First-principles data

Task: estimate the MACE-MPA-0 (machine-learned potential) result for Al6Ga2Co (space group P-62m).
Answer: C44 25.07 GPa, Hill-averaged Poisson ratio 0.378, polycrystalline P-wave velocity 5.079 km/s, transverse acoustic velocity vT in polycrystalline form 2.253 km/s and Debye temperature (elastic) 302.1 K

Task: estimate the GGA-PBEsol result for Y2Pd6In (space group P-3m1).
Answer: C44 8.33 GPa and Hill-averaged Poisson ratio 0.419

Q: What does MACE-MPA-0 (machine-learned potential) give for Zn2CdS3 (space group P3m1)?
A: The C44 is 17.74 GPa, the Hill-averaged Poisson ratio is 0.334, the polycrystalline P-wave velocity is 4.649 km/s, the transverse acoustic velocity vT in polycrystalline form is 2.324 km/s and the Debye temperature (elastic) is 276.5 K.

Task: estimate the PET-OMat-S (machine-learned potential) result for CdHgSi2P4 (space group I-4).
Answer: C44 54.63 GPa, Hill-averaged Poisson ratio 0.276, polycrystalline P-wave velocity 5.200 km/s, transverse acoustic velocity vT in polycrystalline form 2.893 km/s and Debye temperature (elastic) 343.9 K

Task: estimate the GGA-PBEsol result for MnSi (space group P213) (constrained to the WSi lattice).
Answer: C44 58.85 GPa, maximum local spin moment 2.210 μ_B, Hill-averaged Poisson ratio 0.111, polycrystalline P-wave velocity 5.327 km/s, transverse acoustic velocity vT in polycrystalline form 3.523 km/s and Debye temperature (elastic) 473.4 K
In experiments on unstrained MnSi (B20, P213), the Debye temperature is 660 K (from elastic constants). In experiments on unstrained MnSi (cubic B20, P213), the ordered moment is 0.4 μB (for Mn, helimagnetic ordered state).

Task: estimate the MACE-MPA-0 (machine-learned potential) result for Al5N2PAs2 (space group R3m).
Answer: C44 34.23 GPa, Hill-averaged Poisson ratio 0.343, theoretical Vickers hardness (Hv, empirical model) 5.037 GPa, polycrystalline P-wave velocity 6.487 km/s, transverse acoustic velocity vT in polycrystalline form 3.172 km/s and Debye temperature (elastic) 410.8 K

Task: estimate the PET-OMat-S (machine-learned potential) result for HfCuLa3S7 (space group P63) (remark: doubtful: it relaxed to a cell whose proportions differ from the given one's by over 8%).
Answer: C44 16.72 GPa, Hill-averaged Poisson ratio 0.356, polycrystalline P-wave velocity 3.828 km/s, transverse acoustic velocity vT in polycrystalline form 1.808 km/s and Debye temperature (elastic) 209.8 K

Q: What does PET-OMat-S (machine-learned potential) give for Mo5NbW4 (space group P4/mmm)?
A: The C44 is 107.0 GPa, the Hill-averaged Poisson ratio is 0.299, the polycrystalline P-wave velocity is 5.599 km/s, the transverse acoustic velocity vT in polycrystalline form is 3.001 km/s and the Debye temperature (elastic) is 394.6 K.

Task: estimate the MACE-MPA-0 (machine-learned potential) result for ZrNb4C3 (space group P63/mmc).
Answer: C44 31.42 GPa, Hill-averaged Poisson ratio 0.371, polycrystalline P-wave velocity 6.396 km/s, transverse acoustic velocity vT in polycrystalline form 2.897 km/s and Debye temperature (elastic) 404.9 K

Task: estimate the PET-OMat-S (machine-learned potential) result for Cr2Co3Sn2 (space group R3m).
Answer: C44 52.33 GPa, Hill-averaged Poisson ratio 0.306, polycrystalline P-wave velocity 4.822 km/s, transverse acoustic velocity vT in polycrystalline form 2.547 km/s and Debye temperature (elastic) 346.1 K

Task: estimate the PET-OMat-S (machine-learned potential) result for Pb4P5N3 (space group R3).
Answer: C44 9.23 GPa, Hill-averaged Poisson ratio 0.388, polycrystalline P-wave velocity 2.245 km/s, transverse acoustic velocity vT in polycrystalline form 0.959 km/s and Debye temperature (elastic) 114.5 K

Task: estimate the rigid-ion Morse (force field) result for Sr2SiO4 (space group I4/mmm).
Answer: C44 51.53 GPa, Hill-averaged Poisson ratio 0.320, polycrystalline P-wave velocity 6.345 km/s, transverse acoustic velocity vT in polycrystalline form 3.267 km/s and Debye temperature (elastic) 469.5 K

Q: What does MACE-MPA-0 (machine-learned potential) give for Zn4Pt5Ni (space group P4/mmm)?
A: The C44 is 78.94 GPa, the Hill-averaged Poisson ratio is 0.335, the polycrystalline P-wave velocity is 4.224 km/s, the transverse acoustic velocity vT in polycrystalline form is 2.106 km/s and the Debye temperature (elastic) is 289.8 K.

Task: estimate the r²SCAN+D3(BJ) result for C4H12Br2CuN20 (space group P4nc) (constrained to the C4H12Cl2CuN20 lattice).
Answer: C44 10.80 GPa, maximum local spin moment 0.690 μ_B, Hill-averaged Poisson ratio 0.327, polycrystalline P-wave velocity 4.301 km/s, transverse acoustic velocity vT in polycrystalline form 2.183 km/s and Debye temperature (elastic) 338.8 K

Q: What does PET-MAD-S 1.6 (machine-learned potential) give for CdPd3Mg4 (space group R-3m)?
A: The C44 is 25.20 GPa, the Hill-averaged Poisson ratio is 0.347, the polycrystalline P-wave velocity is 4.272 km/s, the transverse acoustic velocity vT in polycrystalline form is 2.066 km/s and the Debye temperature (elastic) is 270.4 K.

Q: What does MACE-MPA-0 (machine-learned potential) give for CaSbAsO6 (space group P-31m)?
A: The C44 is 42.67 GPa, the Hill-averaged Poisson ratio is 0.279, the polycrystalline P-wave velocity is 6.222 km/s, the transverse acoustic velocity vT in polycrystalline form is 3.443 km/s and the Debye temperature (elastic) is 485.6 K.

Task: estimate the PET-OMat-S (machine-learned potential) result for Ga2ZnNi9 (space group P4/mmm).
Answer: C44 107.3 GPa, Hill-averaged Poisson ratio 0.324, polycrystalline P-wave velocity 5.519 km/s, transverse acoustic velocity vT in polycrystalline form 2.815 km/s and Debye temperature (elastic) 417.3 K

Task: estimate the GGA-PBEsol result for GaIn5P3Sb3 (space group P3m1).
Answer: C44 22.13 GPa, Hill-averaged Poisson ratio 0.297, theoretical Vickers hardness (Hv, empirical model) 3.773 GPa, polycrystalline P-wave velocity 4.047 km/s, transverse acoustic velocity vT in polycrystalline form 2.174 km/s and Debye temperature (elastic) 235.7 K

Q: What does SevenNet-l3i5 (machine-learned potential) give for CoCu2Sc (space group P4/mmm)?
A: The C44 is 61.82 GPa and the Hill-averaged Poisson ratio is 0.368.

Task: estimate the r²SCAN result for Rb2I3BrF2 (space group I4mm).
Answer: C44 -1.97 GPa

Q: What does MACE-MPA-0 (machine-learned potential) give for Li9Mg2CdO3 (space group P-3m1)?
A: The C44 is 21.95 GPa, the Hill-averaged Poisson ratio is 0.249, the polycrystalline P-wave velocity is 5.834 km/s, the transverse acoustic velocity vT in polycrystalline form is 3.373 km/s and the Debye temperature (elastic) is 466.5 K.

Task: estimate the PET-OMat-S (machine-learned potential) result for Zn4Cd2Se3Te3 (space group P3m1).
Answer: C44 13.78 GPa, Hill-averaged Poisson ratio 0.323, polycrystalline P-wave velocity 3.545 km/s, transverse acoustic velocity vT in polycrystalline form 1.811 km/s and Debye temperature (elastic) 197.4 K

Task: estimate the GGA-PBEsol result for ordered PbSe0.5Te0.5 (space group P3m1).
Answer: C44 8.38 GPa

Q: What does EAM (force field) give for Al3Ag3Cu (space group R3m)?
A: The C44 is 29.36 GPa, the Hill-averaged Poisson ratio is 0.358, the polycrystalline P-wave velocity is 4.683 km/s, the transverse acoustic velocity vT in polycrystalline form is 2.202 km/s and the Debye temperature (elastic) is 292.0 K.